crystal & space group & system & functional & remark & result \\
\hline
Nb$_{2}$O$_{5}$ glass & - & one triplet O2 molecule, at one cell's bottleneck, in a ring of 7 Nb and 7 O atoms, centred 2.05 Å from the nearest atom of the undisturbed glass, closest contact O to O 2.31 Å & r²SCAN+rVV10 & not checked against measurements; a learned potential made the glass; bonds of the glass change; the search can miss sites where the gas takes an electron or reacts & energy barrier for permeation from the gas phase to the highest saddle point on the most favourable path through the glass 1.43 eV; percolation barrier for diffusion through the glass, measured from the deepest site 1.75 eV; ZPE correction to the permeation barrier 0.06 eV \\
fluorite CaF$_{2}$ & - & La hopping between interstitial positions, path: the lowest for long-range travel, charge +3 & DFT (r2SCAN) & not checked against measurements & E$_{m}$(ΔV/V$_{0}$ = +1.5%, hydrostatic strain) 3.076 eV; lowest migration barrier over all orientations under +2% biaxial strain in the (001) plane 2.852 eV; E$_{m}$ under [110] uniaxial stress at -1% strain (most favourable orientation) 3.227 eV; E$_{m}$ under [110] uniaxial stress at +1% strain (most favourable orientation) 3.156 eV \\
NO adsorbed on Mo(110) precovered with 1.8 CH2CHCHCH2 per nm² & - & 1.12 nm² cell & rev-vdW-DF2 & this method missed its lab check on clean surfaces; the layer rearranges into a lower form than its reference & ΔE$_{ads}$ (negative for stable adsorption) -3.91 eV; ΔE$_{ads}$ relative to the clean surface (positive = weaker adsorption) -0.09 eV \\
a-SiO$_{2}$ surface at a coverage of 4.1 F nm⁻² & - & etch step (*O)SiF3 + *Si-F → *O-*Si + SiF4(g), where the two that stay were already bonded before the step (SiF4 leaving, with a neighbour's F; once the site has reacted with 1 HF), Si site with initial Si-F bond lengths of 1.56, 1.57 and 1.57 Å and Si-O of 1.61 Å, cleavage of the 1.61 Å bond, 1.45 nm² surface cell & r²SCAN+rVV10 & one patch of a glass that a learned potential made; one site of one small amorphous model; the surface is metastable, as it has a lower form & zero-point energy correction to ΔE$_{rxn}$, products separated -0.07 eV \\
Sb-substituted Si dangling-bond site (two Si and one O back-bonds) near the HfO$_{2}$/Si(001) interface & - & in the silicon layer, 0.6 Å away from interface 2 with HfO$_{2}$, bottom (001) face & TASK & one site in one model; the same calculation in HSE06 missed its lab check & Fermi energy relative to the Si VBM at which charge states 0 and -2 are equally stable 0.92 eV \\
TiN(111), with a full layer of NH in the places of the next N & - & reaction N-H* + Ta(NMe2)5 → N-Ta(NMe2)4* + HNMe2 (first ligand exchange), 0.93 nm² cell & r²SCAN+rVV10 & this method missed its lab check on barriers; crowded by its periodic images; includes a rearrangement after desorption; the path was followed in a higher electronic state & ΔE‡_overall, largest rise from any state to a subsequent one, desorption step included 1.94 eV \\
hydroxylated monoclinic HfO2(-111), with 2.3 terminal OH, 2.3 bridging OH and 2.3 H2O per nm² & - & C atom (in C5HF6O2; bonded to H and 2 C) of reacted hexafluoroacetylacetone (enol) (split into C5HF6O2 (on Hf) and H (on O)), coverage 0.76 per nm² & r²SCAN ΔSCF on r²SCAN+rVV10 geometries & not checked against measurements; other products may be lower & ΔE$_{B}$(C 1s) relative to C bound to H and 2 C in gaseous H(hfac) -2.01 eV; initial-state part of the C 1s shift (relative to C bonded to H and 2 C in gaseous Hhfac) -0.81 eV; final-state (screening) part of the C 1s shift (relative to C bonded to H and 2 C in gaseous Hhfac) -1.20 eV \\
Br-covered (0.6 per nm²) rearranged C54-TiSi$_{2}$(001), starting from the bare surface & - & lateral cell area of 1.57 nm² & rev-vdW-DF2//r²SCAN+rVV10 & a rebuilt layer, which a real surface needn't reach & vacuum level relative to the Fermi level 4.67 eV; change in work function from the unmodified surface 0.08 eV \\
amorphous Si$_{2}$N$_{2}$O with NH$_{2}$, OH and NH surface densities of 1.7, 3.4 and 3.4 nm⁻², respectively & - & etch step (*N)(*O)2SiF + HF(g) → (*N)(*O)SiF2 + *OH (HF breaking the Si-O back bond, with a neighbouring group of the surface as the proton's relay), initial Si coordination: F 1.59, O 1.62, O 1.62, N 1.70 Å, 1.62 Å bond broken, cell area 1.18 nm² & HSE06-D3(BJ)//r²SCAN+rVV10 & r2SCAN+rVV10 missed its lab check on barriers; its edge-sharing tetrahedra may be unusually reactive; one patch of a glass that a learned potential made; one site of one small amorphous model; the saddle may be that of another motion; the surface is metastable, as it has a lower form & reaction barrier measured from the adsorbed initial state 2.00 eV; transition-state energy relative to the separated reactants 1.24 eV; E$_{a}$ (reverse) 1.55 eV \\
transition state for F diffusion into the Si-terminated tetragonal MoSi$_{2}$(112) surface & - & adsorbed fluorine at 9.7 atoms per nm² (8 per cell), only the most loosely bound atom going subsurface, between its most favorable sites on the surface and at most 2.15 Å below it & rev-vdW-DF2 & a whole plane shifted sideways, so it may depend on the slab's size & Δr$_{max}$ of the host atoms (due to all F in the cell) 1.40 Å; substrate deformation energy per supercell caused by all its F atoms 6.31 eV \\
gas-phase ion-pair formation e⁻ + Te(NHMe)(NEtMe) → Te(NEtMe)⁻ + NHMe⁺ (rearranged) + e⁻ & - & - & ωB97M-V//ωB97X-D3(BJ) & not checked against measurements & thermochemical reaction threshold ΔE(0 K) 6.27 eV \\
the fourth transition state in the aqueous cleavage of the Si-N bond of Si(NH2)2(OH)-NHSiH3 (a cluster model of silicon nitride) by HF2⁻ & - & 2 further explicit waters, etchant at 1 mol/L, associative path; at this point: Si-N breaks and H transfer & ωB97M-V/SMD//B3LYP-D4 & - & Wiberg bond order between the central Si and the leaving N 0.03; intrinsic atomic orbital (IAO) charge on the Si center 1.90 e; net atomic charge of the leaving N from IAO population analysis -1.05 e \\
Al substituting for Si at the coincidence interface of tetragonal MoSi2(110) with Ta-terminated WC-type TaN(0001) & - & most stable site, one solute atom per 0.71 nm², matched at 4:9 surface cells, rotated by 0.1°, TaN strained by 2.8% and 2.5% & DFT (r2SCAN) & an idealized interface, with no sites tried inside the TaN & minimum Al-Si distance from the solute 2.55 Å; minimum Al-Mo distance from the solute 2.63 Å; minimum Al-Ta distance from the solute 2.72 Å; Bader charge of solute Al 1.78 e; Voronoi atomic volume of segregated Al 14.7 Å^3 \\
bixbyite In$_{2}$O$_{3}$ & Ia$\bar{3}$, no. 206 & Cd atom occupying an In lattice site, In site surrounded by 6 O atoms averaging 2.19 Å away, m$_{tot}$(q = 0) = 1 μB, m$_{tot}$(q = -1) = 0 μB & HISS + one-dimensional multiphonon theory with HSE06 coupling & the host also self-traps holes; from an extrapolated curve; near or past the s-wave limit, so it only shows fast capture; such values missed their lab check badly, and real capture can be far faster & σ$_{p}$ (direct multiphonon, 300 K, q = -1) 2.8e-14 cm² \\
amorphous In-Ga-Zn oxide (In:Ga:Zn = 2:1:2) & - & Zn atom (bonded to 4 O; to 5 O without the defect; 2.20 Å from the defect) at an O vacancy with one H 2.9 Å away (charge -1; as H on metal; the missing O was bonded to 2 Ga and 1 Zn; the metals nearest to the vacant site are In at 2.1 Å, In at 2.1 Å, Zn at 2.2 Å, Zn at 3.3 Å and Ga at 3.4 Å) & LAK on r²SCAN geometries & such values missed their lab check; a learned potential made the glass; it may ionize in a larger cell; metals trap two of the electrons, and in HSE06 such forms are almost never as stable as charge +1; includes a lasting rearrangement of the glass & nuclear quadrupole coupling constant C_Q of ⁶⁷Zn -28.6 MHz \\
bare Al(111) surface & - & surface Al atom (bonded to 9 Al, and to F of the adsorbate; 0.3 Å above the adsorbate-free surface's top heavy atom; one of 3 alike) beside intact adsorbed MoF6, areal coverage of 0.91 per square nanometer & r²SCAN+rVV10 & at best metastable, as a reacted form is lower & lower end of the Al–Al bond-length range 2.79 Å; largest bond length d(Al–Al) 2.99 Å; Al(surface)-F(adsorbate) bond distance 1.78 Å \\
gas-phase reaction EtCpRh(CO)2 + HBr → RhBr(CO)$_{2}$ + EtCpH & - & EtCpH: 1-ethylcyclopentadiene & transition-state theory with Eckart tunneling on ωB97M-V//ωB97X-D3(BJ) & this method missed its lab check on rates & high-pressure-limit log₁₀(reaction efficiency per collision) at 100 °C -16.0; high-pressure-limit log₁₀(reaction efficiency per collision) at 200 °C -13.6; high-pressure-limit log₁₀(reaction efficiency per collision) at 300 °C -12.0; high-pressure-limit log₁₀(reaction efficiency per collision) at 400 °C -10.8 \\
alpha-Al$_{2}$O$_{3}$ & - & Li atom occupying an Al lattice site, charge -1, spin 1/2, about C1 symmetry, nucleus: Li with 5 O at 1.83 to 2.23 Å, part of the defect, 2.41 Å from the atom with the most spin & hybrid DFT (HSE06) & - & smallest-magnitude principal component of the ⁷Li HFC tensor 1.43 MHz; A(⁷Li) principal value (middle in magnitude) -4.26 MHz; ⁷Li principal hyperfine coupling constant of largest magnitude -4.34 MHz \\
beta-Ga2O3 & C2/m & Ti on Ga's site next to a vacancy of Ga, in its lowest form at each charge & hybrid DFT (HSE06) & not checked against measurements & ΔE$_{f}$ (q = -2, E$_{F}$ = E$_{VBM}$) at a hydrostatic volume change ΔV/V$_{0}$ = -1.5% 40 meV; ΔE$_{f}$ (q = -2, E$_{F}$ = E$_{VBM}$) at a hydrostatic volume change ΔV/V$_{0}$ = +1.5% -56 meV; formation enthalpy change of the defect in charge state -2 with -2% equibiaxial strain in the (001) plane, Fermi energy at the valence-band edge -170 meV; formation enthalpy change of the defect in charge state -2 with +2% equibiaxial strain in the (001) plane, Fermi energy at the valence-band edge -176 meV; change in defect formation energy at -1% strain under uniaxial stress along [100], charge state -2, Fermi level at the VBM 79 meV; change in defect formation energy at +1% strain under uniaxial stress along [100], charge state -2, Fermi level at the VBM -94 meV \\
TiSi$_{2}$O$_{6}$ glass & - & one CO molecule, at one cell's bottleneck, in a ring of 2 Ti, 4 Si and 6 O atoms, centred 1.91 Å from the nearest atom of the undisturbed glass, closest contact O to O 2.55 Å, at the transition state & r²SCAN+rVV10 & a learned potential made the glass & total Bader charge of the molecule -0.04 e; bond length of the molecule 1.138 Å; largest atomic displacement u$_{max}$ (glass atoms only) 0.73 Å; strain energy of the glass network 0.39 eV \\
O(2×1)/W(110) with threefold-hollow adsorption at θ_O = 0.5 & - & C atom (in CH3; bonded to 3 H, and to 3 W of the surface) of the adsorbed product of the step InMe3 → InMe2* + Me*, areal coverage of 0.88 per square nanometer & r²SCAN on r²SCAN+rVV10 geometries & the product may have lower forms & ground-state Bader charge of C -0.53 e; final-state partial charge on C from Bader analysis, including the charge of the core hole -1.26 e; adsorbate's uptake of Bader electrons in response to core ionisation (overstates the charge transfer) 0.59 \\
thulium-doped Hf$_{0.5}$Zr$_{0.5}$O$_{2}$, antipolar orthorhombic phase (Pbca), 6.25% of cation sites doped, 1.56% of oxygen sites vacant as compensation & - & zero stress, one Hf$_{15}$Zr$_{15}$Tm$_{2}$O$_{63}$ special quasirandom structure (SQS) & r²SCAN+rVV10 & - & Tm effective coordination number 6.4; mean bond length around Tm 2.237 Å; Hf effective coordination number 6.8; mean bond length around Hf 2.133 Å; Zr effective coordination number 6.7; mean bond length around Zr 2.146 Å \\
tetragonal (P42/nmc) HfO$_{2}$ co-doped with 6.25 at.% Y and 6.25 at.% V (cation basis) & - & zero stress, one Hf$_{28}$Y$_{2}$V$_{2}$O$_{64}$ special quasirandom structure (SQS) & r²SCAN+rVV10 & the tetragonal cell is distorted, and is tetragonal only on average & V/N$_{cation}$ 33.37 Å^3 \\
ferroelectric o-phase (Pca21) Hf$_{0.5}$Zr$_{0.5}$O$_{2}$ (001) layer between two grounded W (110) contacts & - & 8 cation planes thick, ordered alloy, bcc W strained to fit the film, abrupt single-domain model, polarization counted from cubic fluorite, with Sc in place of all the outermost cations and 1/2 O removed for each outermost cation at its top interface, polarized toward the top interface, at the interface that the polarization points toward & r²SCAN+rVV10 & not checked against measurements; the film became distorted at an interface; the film reconstructed here & film–electrode spacing, measured from the outermost cations to the first electrode plane 2.67 Å; vertical buckling in the electrode's terminating layer at the interface 0.24 Å; area-normalized Bader charge of the adjacent half-electrode -0.71 e/nm²; average net Bader charge of the outermost O in the film -1.28 e; Δz$_{max}$ of the film's O beyond its outermost cations 1.23 Å \\